Computed values

r2SCAN+U run on trigonal CdNiF6 [P312, #149] finished: magnetic moment per atom = 0.0 μB per atom
PBEsol run on PbF2 [P63mc] finished: magnetic moment per atom = 0.0 μB per atom
r2SCAN+rVV10 run on tetragonal LiTlSe2 [I-4m2, #119] finished: magnetic moment per atom = 0.0 μB per atom
HSE06+D3 run on monoclinic SnGeI4 [P2/c, #13] finished: magnetic moment per atom = 0.0 μB per atom
r2SCAN run on triclinic Er4Hf3O12 [P-1, #2] (remark: 4f moments left out) finished: magnetic moment per atom = 0.0 μB per atom
PBEsol run on tetragonal Zr2Pd [I4/mcm, #140] finished: magnetic moment per atom = 0.0 μB per atom
optB86b-vdW run on trigonal CaSn2N2 [P-3m1, #164] finished: magnetic moment per atom = 0.0 μB per atom
r2SCAN+rVV10 run on hexagonal K6HgTe4 [P63mc, #186] finished: magnetic moment per atom = 0.0 μB per atom
r2SCAN+rVV10 run on BaMgBiAs [I4/mmm] finished: magnetic moment per atom = 0.0 μB per atom
r2SCAN run on monoclinic CsAcGeTe4 [P21, #4] finished: magnetic moment per atom = 0.0 μB per atom
r2SCAN+rVV10 run on Ga2S [P-3m1] finished: magnetic moment per atom = 0.0 μB per atom
vdW-DF3-opt2 run on monoclinic Ta2Se3S3 [P21/m, #11] finished: magnetic moment per atom = 0.0 μB per atom